Computed values

crystal & symmetry & functional & result \\
\hline
LiEuP4O12 & C2/c & r2SCAN meta-GGA & rms displacement u_rms of P along [100] at T = 298 K 0.081 Å; rms displacement of P along the b axis at 298 K 0.082 Å; r.m.s. amplitude of thermal vibration of P along the c-axis at T = 298 K 0.086 Å; rms displacement u_rms of O along [100] at T = 298 K 0.111 Å; rms displacement of O along the b axis at 298 K 0.106 Å; r.m.s. amplitude of thermal vibration of O along the c-axis at T = 298 K 0.109 Å \\
triclinic Co(CH4N2S)2(SCN)2 & P-1, #2 & r²SCAN+rVV10 & rms displacement u_rms of N along [100] at T = 298 K 0.180 Å; rms displacement of N along the b axis at 298 K 0.152 Å; r.m.s. amplitude of thermal vibration of N along the c-axis at T = 298 K 0.138 Å; rms displacement u_rms of H along [100] at T = 298 K 0.260 Å; rms displacement of H along the b axis at 298 K 0.193 Å; r.m.s. amplitude of thermal vibration of H along the c-axis at T = 298 K 0.185 Å \\
trigonal LiSrAlF6 & P-31c, #163 & r2SCAN meta-GGA & r.m.s. amplitude of thermal vibration of Li along the c-axis at T = 298 K 0.139 Å; root-mean-square displacement of lithium perpendicular to the c axis at 298 K 0.116 Å; r.m.s. amplitude of thermal vibration of Sr along the c-axis at T = 298 K 0.081 Å; root-mean-square displacement of strontium perpendicular to the c axis at 298 K 0.106 Å; r.m.s. amplitude of thermal vibration of Al along the c-axis at T = 298 K 0.096 Å; root-mean-square displacement of aluminum perpendicular to the c axis at 298 K 0.088 Å \\
hexagonal Na3Ca3GaP4 & P63mc, #186 & r2SCAN meta-GGA & r.m.s. amplitude of thermal vibration of Na along the c-axis at T = 298 K 0.167 Å; root-mean-square displacement of sodium perpendicular to the c axis at 298 K 0.138 Å; r.m.s. amplitude of thermal vibration of Ca along the c-axis at T = 298 K 0.099 Å; root-mean-square displacement of calcium perpendicular to the c axis at 298 K 0.112 Å; r.m.s. amplitude of thermal vibration of Ga along the c-axis at T = 298 K 0.097 Å; root-mean-square displacement of gallium perpendicular to the c axis at 298 K 0.088 Å \\